First-principles data

When RhPtGe₂ [Pmn2₁] is calculated with HSE03, the theoretical E_gap is 0.00 eV. We ran DFT-LDA on the (0 1 0) facet of Mg₂SiO₄ (dimagnesium silicate) [Fddd] (film thickness 11.6 Å) and found that its conduction band minimum below the vacuum level is 3.95 eV. When Mg₃Au₂In₂Ge₂ [Cm] is calculated with DFT-LDA (remark: doubtful: it includes the strain energy of another functional's geometry), the mixing energy relative to Mg₃Au₂Ge₄ and Mg₃Au₂In₄ in the C2/m structure is 13.10 meV per atom. When the (1 0 0) AgCu surface [P4/nmm] (film thickness 8.5 Å) is calculated with HSE06 hybrid DFT (remark: doubtful: it includes the strain energy of another functional's geometry), the surface formation energy is 1.09 J m-2.